Simulation summary

rhombohedral CuSbTe2 (copper antimony ditelluride) (R3m) by hybrid DFT (HSE06) -> ΔHf -0.11 eV per atom
rhombohedral NbIn2S2 (R3m) by optB88-vdW -> ΔHf -0.80 eV per atom
monoclinic CsBrF4 (caesium tetrafluorobromate) (C2/m) by hybrid DFT (HSE06) -> ΔHf -1.62 eV per atom
BaPd2H4 (I4/mmm) by DFT (r2SCAN) -> ΔHf -0.34 eV per atom
hexagonal SnHgNa2 (P6_3/mmc) by DFT (r2SCAN) -> ΔHf -0.29 eV per atom
rhombohedral ZnY2N2S (R3m) by DFT (r2SCAN) -> ΔHf -1.46 eV per atom
tetragonal Mg3BaSiN4 (I4_1/a) by DFT (r2SCAN) -> ΔHf -1.13 eV per atom
calcite-type aluminium orthoborate by r²SCAN+rVV10 -> ΔHf -3.02 eV per atom
rhombohedral Al3ScO3N2 (R3m) by DFT (r2SCAN) -> ΔHf -2.66 eV per atom
monoclinic Ca3SbH9B2 (P2_1) by DFT-PBEsol -> ΔHf -0.49 eV per atom
cubic TlB6 (Pm-3m) by DFT (r2SCAN) -> ΔHf 0.25 eV per atom
trigonal AgTe2 (P-3m1) by r²SCAN+rVV10 -> ΔHf 0.02 eV per atom